Computed values

According to r²SCAN, Gd3Al4CmO12 in Pm has a local magnetic moment on Cm of -6.40 μ_B.

At the r²SCAN level, Sr2CuZnO2Se2 in P3m1 shows a saturation magnetization of 0.046 T and a degree of spin polarisation at the Fermi energy of -46 %.

According to r²SCAN, AlFeV in #107 has a colour parameter L* of 76, an a* value of 1, a CIE b* of -1 and a C* of 2.

According to r²SCAN, Al₁₂Mg₁₆Sb in #8 has a smallest aluminum–aluminum separation d_min of 2.65 Å, a closest Mg–Al contact distance of 2.84 Å, a closest Al–Sb contact distance of 2.87 Å and a smallest magnesium–magnesium separation d_min of 3.03 Å.

According to r²SCAN+U shifted to the HSE06 gap, Mn2SnV3(PO4)6 in P1 has a calculated excess of the optical onset over the energy gap of 0.01 eV, a direct absorption onset at α = 10 μm⁻¹ of 1.70 eV, a 589 nm absorption coefficient due to k-conserving transitions of 0.00 per μm and an ideal solar cell efficiency for a 0.5 μm thick absorber with direct absorption only of 14.6 %.

According to r²SCAN+rVV10, Tl2Sc2US6 in C2/m has an electron effective mass along [010] of 2.8 m_e, an electron effective mass along a direction 2° from [100] of 3.7 m_e and an electron effective mass at 2° from the normal to the ab plane of 39 m_e.

According to r²SCAN+rVV10, Cs2AgU2S6 in C2/m has a closest U–S contact distance of 2.66 Å, a closest Ag–S contact distance of 2.83 Å and a closest Cs–S contact distance of 3.45 Å.

According to r²SCAN+rVV10, CsGeI₆La in #149 has an E_hull of 74 meV per atom, a cohesive energy of the solid of 3.21 eV atom⁻¹, a ρ of 4.16 g/cc and a ΔHf (incl. SOC) of -1.218 eV atom⁻¹.